Calculated properties

| Compound | Space group | System | observed | Method | Remark | Bulk modulus [GPa] |
|---|---|---|---|---|---|---|
| tetragonal Al2 Ni5 Ti3 | P4/mmm, tetragonal | - | - | SevenNet-0 (machine-learned potential) | - | 153 |
| tetragonal B4 N5 Sc1 | I-4, tetragonal | - | - | DFT (PBEsol) | - | 300 |
| MnCo2Ni | P4/mmm | - | - | DFT (PBEsol) | - | 241 |
| orthorhombic Ag4 Au1 In1 | Cmmm, orthorhombic | - | - | PET-OMat-S (machine-learned potential) | - | 86 |
| triclinic C6H6Cl2N2O | P-1, triclinic | - | - | rVV10 | - | 16 |
| tetragonal Al3 Cu1 P2 Se2 | P-4m2, tetragonal | - | - | PBEsol+U+SOC | - | 78 |
| cubic Ag1 Ti1 | Pm-3m, cubic | - | - | DFT (PBEsol) | - | 126 |
| tetragonal C1 Se4 Y5 | I4/m, tetragonal | - | - | SevenNet-0 (machine-learned potential) | - | 73 |
| TiMoPbC | P63mc | - | - | PET-OMat-S (machine-learned potential) | - | 123 |
| monoclinic Ga4 Sc5 | C2/m, monoclinic | - | - | r2SCAN meta-GGA | - | 56 |
| trigonal Al1 O3 Sn1 | P-31m, trigonal | - | - | DFT (PBEsol) | - | 109 |
| tetragonal B2 Mg1 Se4 | I4/m, tetragonal | in the MgB2S4 lattice | - | r2SCAN meta-GGA | - | 76 |
| TaMnPd6 | P4/mmm | - | - | PET-OMat-S (machine-learned potential) | - | 172 |
| rhombohedral O1 Y5 | R-3m, rhombohedral | - | - | r2SCAN meta-GGA | - | 53 |
| trigonal Mn1 O6 Sr1 W1 | P312, trigonal | - | - | SevenNet-l3i5 (machine-learned potential) | - | 91 |
| Na2TiN2 | P-3m1 | on the lattice of Cu2TiN2 | - | DFT (PBEsol) | doubtful: the result may have an error that comes from the set-up or the analysis | 117 |
| monoclinic Co1 Fe2 Ni8 | C2/m, monoclinic | - | - | SevenNet-l3i5 (machine-learned potential) | - | 169 |
| rhombohedral Al3 Se2 | R-3m, rhombohedral | - | - | MACE-MPA-0 (machine-learned potential) | - | 47 |
| Nb | Pm-3n | - | Nb (bcc, Im-3m): bulk modulus 170 GPa | r2SCAN meta-GGA | - | 171 |
| rhombohedral Mg1 Pt3 Si1 Zn1 | R3m, rhombohedral | - | - | PET-OMAD-S (machine-learned potential) | - | 168 |
| TlIn4I5 | R-3m | - | - | HSE06 hybrid DFT | - | 14 |
| orthorhombic Cu1 Pt2 Zn1 | Pmmm, orthorhombic | - | - | DFT (PBEsol) | - | 214 |
| lonsdaleite (C) | P63/mmc | - | C (diamond, Fd-3m): bulk modulus 433 GPa | DFT (PBEsol) | - | 451 |
| Au2Pt7 | P-31m | on the lattice of Ru2Pt7 | - | DFT (PBEsol) | - | 342 |
| cubic Heusler Mn3Ga | - | - | - | MACE-MPA-0 (machine-learned potential) | not the ground state | 131 |
| tetragonal Ba1 F1 Lu1 Te2 | P4/mmm, tetragonal | - | - | WC | - | 54 |
| rhombohedral Cu1 Gd1 O2 | R-3m, rhombohedral | - | - | SOGGA11 | - | 99 |
| monoclinic Co4 Mo1 Nb1 | C2/m, monoclinic | - | - | r2SCAN meta-GGA | - | 198 |
| tetragonal Ag1 Tl5 | P4/mmm, tetragonal | - | - | PET-OMAD-S (machine-learned potential) | - | 38 |
| monoclinic Ag1 Au1 Pd4 Sn4 | Pm, monoclinic | - | - | r2SCAN meta-GGA | - | 114 |
| monoclinic Cu3 Mg2 Si4 Sr2 Zn1 | Cm, monoclinic | - | - | PET-OMat-S (machine-learned potential) | - | 65 |
| triclinic Cl10 H6 Pb4 Si4 | P-1, triclinic | - | - | PET-OMat-S+D3(BJ) (machine-learned potential) | - | 7 |